Compound; Symmetry; Case; Functional; Net spin on the atom (in its Voronoi cell) [electrons]
4H-SiC; P63mc; C on Si's site next to Si on C's site, 4H polytype, charge +1, spin 1/2, on the hexagonal site of C and the quasi-cubic site of Si, about Cs symmetry, nucleus: Si with 3 C at 1.86 to 1.87 Å and 1 Si at 2.21 Å, 2.21 Å from the atom with the most spin; PBEsol on HSE06 geometries; 0.004